DFT results

Co3V, thin film exposing the (0001) face, ~14 Å thick, outermost Co replaced by Fe
functional: optB88-vdW
remark: doubtful
work function: 5.12 eV

BiAu2Y2 (space group No. 127), (100)-oriented surface, d_slab = 11.8 Å
functional: DFT (r2SCAN)
work function: 3.61 eV

D019 Ir3W, (10-10)-oriented surface, d_slab = 19.0 Å
functional: r2SCAN+D3(BJ)-ATM
work function: 5.08 eV

Zr4CN (space group No. 109), (110)-oriented surface, d_slab = 10.8 Å
functional: DFT (r2SCAN)
work function: 3.13 eV

CrCsTe2 (space group No. 166), (11-20)-oriented surface, d_slab = 4.1 Å
functional: DFT (PBEsol)
work function: 3.55 eV

OsKOBr4, freestanding sheet
functional: r2SCAN+rVV10
work function: 6.59 eV

Ta6Mo, (10-11) film, about 8 Å thick ({653} on the underlying cubic axes), with Hf for the outermost Ta
functional: vdW-DF2
work function: 3.35 eV

Ag2Te2S (space group No. 12), (010)-oriented surface, d_slab = 8.5 Å
functional: DFT (r2SCAN)
work function: 5.19 eV

TaTi (space group No. 65), (100)-oriented surface, d_slab = 6.9 Å
functional: HSE12
remark: doubtful: the cells may differ in a second way, such as a distortion that only some of them made, so their differences needn't come from the stated change
work function: 4.92 eV

Pt2MoSiGe2 (space group No. 26), (110)-oriented surface, d_slab = 9.9 Å
functional: hybrid DFT (HSE06)
work function: 4.75 eV

Ag4BaSb2 (space group No. 136), (100)-oriented surface, d_slab = 4.2 Å
functional: HISS
work function: 4.06 eV

Rh3NbTi2 (space group No. 123), (110)-oriented surface, d_slab = 4.1 Å
functional: optB88-vdW
work function: 4.43 eV

RuZr5 (space group No. 12), (100)-oriented surface, d_slab = 10.2 Å
functional: r2SCAN+SOC
work function: 3.39 eV

IrMoTaTi, thin film exposing the (110) face, ~9 Å thick
functional: DFT (r2SCAN)
work function: 4.64 eV

Pt2IrY3Mg3 (space group No. 189), (10-10)-oriented surface, d_slab = 18.9 Å
functional: hybrid DFT (HSE06)
work function: 3.07 eV

L12 Ni3Ge, (111)-oriented surface, d_slab = 4.1 Å
functional: DFT (r2SCAN)
work function: 4.91 eV

Mg5IrPd4 (space group P4/mmm), (110) surface, 9.0 Å film
functional: hybrid DFT (HSE06)
work function: 4.11 eV

AuCa2Ge2 (space group No. 12), (010)-oriented surface, d_slab = 8.9 Å
functional: vdW-DF3-opt1
work function: 3.59 eV

L12 titanium trialuminide, (111)-oriented surface, d_slab = 4.6 Å
functional: BLYP
work function: 3.95 eV

Zr2Ti2CrN5 (space group I4/mmm), (110) surface, 4.4 Å film
functional: BLYP
work function: 1.92 eV

Co2CaP2 (space group No. 129), (100)-oriented surface, d_slab = 3.8 Å
functional: BEEF-vdW
work function: 3.88 eV

MnAlTe4 (space group P2/m), sheet, 2 layers
functional: mBEEF
work function: 5.51 eV

Zr4C2TeSe (space group No. 187), (11-20)-oriented surface, d_slab = 3.5 Å
functional: DFT (r2SCAN)
work function: 3.98 eV

fcc silver, (311)-oriented surface, d_slab = 9.8 Å
functional: DFT (r2SCAN)
work function: 4.12 eV
lab value: Ag (Fm-3m): work function 4.26 eV (pure bulk)